Computed values

amorphous InGaZnO_x (In/Ga/Zn molar ratio 3/1/1), O atom (bonded to 1 In and 2 Ga; 2.30 Å from the defect) at interstitial H (charge -1; as a hydroxyl; nearest metals Ga at 2.4 Å, In at 2.5 Å, In at 2.6 Å, Ga at 2.9 Å and In at 3.1 Å) by r²SCAN (remark: such values missed their lab check; a learned potential made the glass; it may ionize in a larger cell; metals trap two of the electrons, and in HSE06 such forms are almost never as stable as charge +1; includes a lasting rearrangement of the glass) -> ¹⁷O quadrupole coupling C_Q (eQV_zz/h) 6.24 MHz, EFG asymmetry parameter η 0.52
Ga2O3 (amorphous), O atom (bonded to 3 Ga; 3.13 Å from the defect) at interstitial H (charge -1; as a hydroxyl; nearest metals Ga at 2.4 Å, Ga at 2.5 Å, Ga at 2.7 Å, Ga at 2.9 Å and Ga at 3.2 Å) by r²SCAN (remark: such values missed their lab check; a learned potential made the glass; metals trap two of the electrons; includes a lasting rearrangement of the glass) -> ¹⁷O quadrupole coupling C_Q (eQV_zz/h) 6.77 MHz, EFG asymmetry parameter η 0.21
amorphous ternary oxide containing indium and gallium in a mole ratio of 1 to 2, O atom (bonded to 1 In and 2 Ga; 3.16 Å from the defect) at interstitial H (charge -1; as H on metal; nearest metals Ga at 1.7 Å, In at 1.9 Å, Ga at 3.0 Å, Ga at 3.3 Å and In at 3.3 Å) by r²SCAN (remark: such values missed their lab check; a learned potential made the glass; usually not the lowest form at this charge) -> ¹⁷O quadrupole coupling C_Q (eQV_zz/h) 5.89 MHz, EFG asymmetry parameter η 0.36
amorphous InGaZnO_x (In/Ga/Zn molar ratio 2/1/3), O atom (bonded to 2 In, 1 Ga and 1 Zn at 1.87 to 2.25 Å), quenched sample no. 5, free of defects by HSE06 on r²SCAN geometries (remark: such values missed their lab check; a learned potential made the glass) -> ¹⁷O quadrupole coupling C_Q (eQV_zz/h) 3.32 MHz